DFT results

Crystal & Symmetry & System & Method & Remark & Surface energy per unit area [J/m^2] \\
\hline
(211) CuAu-I-type MnPd surface & - & - & DFT (r2SCAN) & - & 1.86 \\
(103) Mg$_5$Se$_4$S surface & #71 & - & DFT (r2SCAN) & - & 0.51 \\
LaSnBi & Cmcm & (130) surface & DFT (r2SCAN) & - & 0.70 \\
(110) Mg$_2$HgTe$_2$Se surface & #36 & - & r2SCAN+rVV10 & - & 0.34 \\
(100) CaAl$_2$O$_4$ surface & #4 & - & DFT (r2SCAN) & - & 1.39 \\
(2-1-12) CaAs$_2$O$_6$ surface & #162 & - & DFT (r2SCAN) & - & 0.98 \\
NaCuS2 & Pnnm & (101) surface & r2SCAN+rVV10 & may be polar & 0.47 \\
(010) Hf$_2$NbAl surface & #63 & - & DFT (r2SCAN) & - & 2.09 \\
(001) Cs$_2$TiS$_3$ surface & #63 & - & DFT (r2SCAN) & - & 0.22 \\
Ti2ZnAl & P4/mmm & (110) surface & DFT (r2SCAN) & - & 1.75 \\
(010) CoCrO$_4$ surface & #63 & - & DFT (r2SCAN) & - & 0.58 \\
(102) ZnBeGe$_2$N$_4$ surface & #82 & - & DFT (r2SCAN) & - & 2.15 \\
Ba2CaSi4B2O14 & I-42m & (001) surface & DFT (r2SCAN) & may be polar & 1.24 \\
NaLiV2O6 & C2/c & (010) surface & DFT (r2SCAN) & - & 0.42 \\
Ti2Sn3O10 & Cmm2 & (110) surface & DFT (r2SCAN) & - & 1.23 \\
(010) Sr$_2$P$_2$Se$_6$ surface & #14 & - & DFT (r2SCAN) & - & 0.34 \\
(110) Te$_2$SeO$_7$ surface & #31 & - & DFT (r2SCAN) & - & 0.32 \\
(100) Lu$_6$Ni$_2$Sn surface & #71 & spin-unpolarized & DFT (r2SCAN) & - & 1.27 \\
Ag3SbS4 & I-42m & (001) surface & DFT (r2SCAN) & may be polar & 0.61 \\
(10-12) Ti$_2$SiC MAX phase surface & - & - & DFT (r2SCAN) & - & 2.41 \\
(011) CrMnSi$_2$ surface & #4 & - & DFT (r2SCAN) & - & 2.01 \\
(11-1) Pd$_5$P surface & #12 & - & DFT (r2SCAN) & - & 1.45 \\
(111) Ti$_3$Zn$_3$C surface & #227 & - & DFT (r2SCAN) & - & 1.98 \\
Nb3S2 & I4/mmm & (001) surface & r2SCAN+rVV10 & - & 0.29 \\